r2SCAN run on Cu₃AsSe₄(102) surface [No. 121] finished: vacuum work function = 5.37 eV
r2SCAN run on ZnTi₃N [No. 63] finished: r2SCAN resistivity of a square wire of width 8 nm at 300 K, including any spin-orbit correction = 28.9 μΩ-cm, τ_Drude (300 K, r2SCAN, SOC-corrected where applicable) = 10.5 fs, electrical resistivity due to phonon scattering at 77 K in the Ziman approximation, using r2SCAN with any correction for spin-orbit interaction = 4.48 μΩ-cm, plasma frequency (r2SCAN, with any SOC correction) = 3.25 eV, r2SCAN phonon-limited temperature coefficient of resistivity α at 300 K with any correction for spin-orbit coupling = 0.401 % per K, ρ_max/ρ_min over crystal directions = 6.02
r2SCAN run on Cu₃O₂ [No. 166] finished: bulk modulus = 56 GPa
HSEsol run on Bi2Ge3O9 [P63/m] finished: calculated electronic band gap = 4.56 eV
G0W0 with spin-orbit coupling run on ordered Mg₀.₅Hg₀.₂₅Cd₀.₂₅Se [No. 121] finished: calculated electronic band gap = 2.28 eV
r2SCAN run on Y₆CN₂(101̄) surface [No. 12] finished: surface energy γ = 1.24 J m⁻²
r2SCAN+DMFT at 600 K with a fixed double counting run on Co₉Zr₂Hf [No. 166] (remark: with mostly assumed scattering) finished: κel (DMFT, PM phase, T = 600 K) = 17.7 W/m-K
r2SCAN run on ZrSrTeO₆ [No. 149] finished: V/N = 14.9 Å3/atom
r2SCAN run on Ca₃Ga₂Ge₃O₁₂ garnet(100) surface (remark: may be polar) finished: surface energy γ = 1.50 J m⁻²
r2SCAN run on AlB2-type Al₂Th finished: magnetization M = 0.00 μB per atom
r2SCAN+rVV10 run on Sc3SiSe2 [C2/c] finished: bulk modulus = 87 GPa
full matrix elements in PBEsol, on HSE06's bands run on chalcopyrite silver thiogallate finished: electron mobility calculated with full electron–phonon matrix elements = 480 cm²/Vs